- Au2Tb5Sb in I4/mcm: r2SCAN mean atoms-in-molecules (AIM) basin volume for Tb 20.7 Å^3, mean atoms-in-molecules (AIM) basin volume for Au 33.2 Å^3, mean atoms-in-molecules (AIM) basin volume for Sb 41.3 Å^3
- GaPtZr4 in P4/mcc: r2SCAN mean atoms-in-molecules (AIM) basin volume for Zr 18.9 Å^3, mean atoms-in-molecules (AIM) basin volume for Pt 24.4 Å^3, mean atoms-in-molecules (AIM) basin volume for Ga 22.5 Å^3
- Mg2Ru5P3 in Cmc21: r2SCAN mean atoms-in-molecules (AIM) basin volume for Mg 5.2 Å^3, mean atoms-in-molecules (AIM) basin volume for Ru 16.7 Å^3, mean atoms-in-molecules (AIM) basin volume for P 14.6 Å^3
- Zn4Ca3 in Cmcm: r2SCAN mean atoms-in-molecules (AIM) basin volume for Ca 16.4 Å^3, mean atoms-in-molecules (AIM) basin volume for Zn 28.8 Å^3
- Ba4As2Se in Fd-3m: r2SCAN+rVV10 mean atoms-in-molecules (AIM) basin volume for Ba 35.4 Å^3, mean atoms-in-molecules (AIM) basin volume for As 53.0 Å^3, mean atoms-in-molecules (AIM) basin volume for Se 63.3 Å^3
- Ca6CuAg3 in P21/m: r2SCAN mean atoms-in-molecules (AIM) basin volume for Ca 18.9 Å^3, mean atoms-in-molecules (AIM) basin volume for Cu 39.8 Å^3, mean atoms-in-molecules (AIM) basin volume for Ag 48.4 Å^3
- tetragonal bismuth oxychloride in P4/nmm: r2SCAN+rVV10 mean atoms-in-molecules (AIM) basin volume for Bi 18.0 Å^3, mean atoms-in-molecules (AIM) basin volume for O 11.8 Å^3, mean atoms-in-molecules (AIM) basin volume for Cl 26.0 Å^3
- Al3Cu2IrZr3 in P-62m: r2SCAN mean atoms-in-molecules (AIM) basin volume for Zr 14.9 Å^3, mean atoms-in-molecules (AIM) basin volume for Ir 33.4 Å^3, mean atoms-in-molecules (AIM) basin volume for Cu 22.9 Å^3, mean atoms-in-molecules (AIM) basin volume for Al 9.3 Å^3
- GaPtMg3 in P21/c: r2SCAN mean atoms-in-molecules (AIM) basin volume for Mg 7.1 Å^3, mean atoms-in-molecules (AIM) basin volume for Pt 40.3 Å^3, mean atoms-in-molecules (AIM) basin volume for Ga 32.5 Å^3
- CmCl3 in P63/m: r2SCAN mean atomic basin volume of curium from Bader analysis 18.2 Å^3, mean atoms-in-molecules (AIM) basin volume for Cl 26.3 Å^3
- PuLi2At6 in P-31m: r2SCAN+rVV10 mean atoms-in-molecules (AIM) basin volume for Li 4.3 Å^3, mean atoms-in-molecules (AIM) basin volume for Pu 22.2 Å^3, mean atoms-in-molecules (AIM) basin volume for At 52.6 Å^3
- AlNaSeS in Cc: r2SCAN mean atoms-in-molecules (AIM) basin volume for Na 10.5 Å^3, mean atoms-in-molecules (AIM) basin volume for Al 5.7 Å^3, mean atoms-in-molecules (AIM) basin volume for Se 42.9 Å^3, mean atoms-in-molecules (AIM) basin volume for S 38.0 Å^3